Simulation summary

Q: What does rev-vdW-DF2 give for CH3CNHCH adsorbed on Ru(0001) (remark: this method missed its lab check)?
A: The formation energy (against CH4(g), NH3(g) and H2(g)) is 2.54 eV.